KLi₃AgNBr₂ (R3m) by PET-OMat-S (machine-learned potential) (remark: doubtful: the cell and its end members may not have kept one structure) => mixing energy relative to KLi₄NBr₂ and KAg₄NBr₂ in the R3̄m structure -50.82 meV/atom